First-principles data

Compound, Space group, Case, Theory, Remark, E_form [eV]
IrLaSb, P31m, "neutral Sb-on-Ir antisite defect (Sb_Ir) (next to 6 La and 3 Sb), relative to the pure elements, supercell of 27 atoms", HSE06, doubtful: it includes the strain energy of another functional's geometry, 1.28